DFT results

* PtSn (No. 198): BEEF-vdW density of states within about 0.4 eV of the Fermi level 0.415 states/eV per atom
* Ba₃FeBi₂O₉ (No. 164), shear strain of +2.25% between the [112̄0] and [11̄00] directions: r²SCAN density of states within about 0.4 eV of the Fermi level 0.083 states/eV per atom, spin polarisation near the Fermi level -21.62 %, largest spin moment on one atom 3.859 μB, energy relative to the unstrained cell 1.726 meV/atom, shear stress 1.648 GPa
* MnGaSn (No. 107): LAK density of states within about 0.4 eV of the Fermi level 0.464 states/eV per atom, largest spin moment on one atom 3.844 μB
* Cr₂Ni₅Pt (No. 139): rev-vdW-DF2 density of states within about 0.4 eV of the Fermi level 1.272 states/eV per atom, largest spin moment on one atom 2.299 μB
* PtCu₅ (No. 10): r²SCAN density of states within about 0.4 eV of the Fermi level 0.310 states/eV per atom, highest zone-centre vibration of the computed cell 252.8 cm⁻¹
* CuHfO3 (R3c): r2SCAN+rVV10 density of states within about 0.4 eV of the Fermi level 0.328 states/eV per atom, spin polarisation near the Fermi level -96.68 %, largest spin moment on one atom 0.658 μB
* Co₄Ni₄As₃P (No. 107): vdW-DF2 (remark: doubtful: the average over energy may be far from the value at the Fermi level itself, and can even change the other way) density of states within about 0.4 eV of the Fermi level 0.714 states/eV per atom
* MnCoNi₄ (No. 47): r2SCAN+rVV10 density of states within about 0.4 eV of the Fermi level 0.860 states/eV per atom, spin polarisation near the Fermi level -60.81 %, largest spin moment on one atom 3.609 μB
* YCd (No. 166): r2SCAN+rVV10 density of states within about 0.4 eV of the Fermi level 0.800 states/eV per atom
* W₂Al₂S₃O₅ (No. 1): AM05 density of states within about 0.4 eV of the Fermi level 0.339 states/eV per atom, energy of mixing from WAlO4 and WAlS4 in the P21/c structure 177.6 meV/atom
* Mg₃W₂N₆ (No. 139): HSE06 density of states within about 0.4 eV of the Fermi level 0.050 states/eV per atom
* Ir₂PdIn₂Ga (No. 107): HSE06 density of states within about 0.4 eV of the Fermi level 0.192 states/eV per atom, energy of mixing from Ir2PdGa3 and Ir2PdIn3 in the P4/mmm structure 28.53 meV/atom
* Hf2SnPtSe8 (P2/m), -1.2% uniaxial strain along [100]: LDA density of states within about 0.4 eV of the Fermi level 0.271 states/eV per atom
* HfTi₂Au₉ (No. 164): r²SCAN density of states within about 0.4 eV of the Fermi level 0.879 states/eV per atom, spin polarisation near the Fermi level 30.84 %, largest spin moment on one atom 1.508 μB, energy of mixing from TiAu3 and HfAu3 in the Pm-3m structure -4.136 meV/atom
* Zr₃CuAu₂Ga₃Sn₃ (No. 2), under biaxial strain of -3% in the (010) plane: WC density of states within about 0.4 eV of the Fermi level 0.425 states/eV per atom
* CaMgAgAuZn (No. 20): r²SCAN density of states within about 0.4 eV of the Fermi level 0.425 states/eV per atom, highest zone-centre vibration of the computed cell 250.4 cm⁻¹, energy of mixing from CaMgAu2Zn and CaMgAg2Zn in the I-4m2 structure -2.975 meV/atom
* LaY₂Cd₃ (No. 164): LDA density of states within about 0.4 eV of the Fermi level 1.019 states/eV per atom
* NbAg2Au2 (Cm): vdW-DF2 density of states within about 0.4 eV of the Fermi level 0.892 states/eV per atom, energy of mixing from NbAu4 and NbAg4 in the I4/m structure -51.45 meV/atom
* Fe₂NiZnN (No. 123): r²SCAN density of states within about 0.4 eV of the Fermi level 0.517 states/eV per atom, spin polarisation near the Fermi level -57.44 %, largest spin moment on one atom 2.466 μB
* Hf₄GaPbAs₆ (No. 121): GGA-PBEsol density of states within about 0.4 eV of the Fermi level 0.395 states/eV per atom, shear modulus (Hill average) 50.31 GPa, Young's modulus (Hill average) 131.6 GPa, elastic constant C11 247.8 GPa, elastic constant C12 20.82 GPa, elastic constant C13 69.51 GPa
* Ti₄CoNi₇ (No. 10): HSE06 density of states within about 0.4 eV of the Fermi level 0.592 states/eV per atom
* Pt₅Se₆Te₄ (No. 156), +2.25% strain along the [112̄0] axis, no transverse cell relaxation: rVV10 density of states within about 0.4 eV of the Fermi level 0.377 states/eV per atom, energy relative to the unstrained cell 5.334 meV/atom, uniaxial stress, positive in tension 3.173 GPa
* MgLaSc2Pt2 (C2/m): PBEsol+U+SOC density of states within about 0.4 eV of the Fermi level 0.781 states/eV per atom
* SrCa₃Ru₄P₄ (No. 107): optB88-vdW density of states within about 0.4 eV of the Fermi level 0.582 states/eV per atom